* orthorhombic scandium titanium nitride ScTi4N5 [No. 71], element: N, hole: whole: r²SCAN, with a whole hole position of the first maximum in the first derivative of the full-core-hole N K-edge XAS spectrum 397.3 eV, energy of the first absorption maximum at the nitrogen K edge in the full-core-hole (FCH) approximation 398.8 eV, absorption cross-section at the first N K-edge peak with a full core hole 1.386 Mb, position of the most intense feature in the nitrogen K-edge spectrum calculated with a full 1s hole 398.8 eV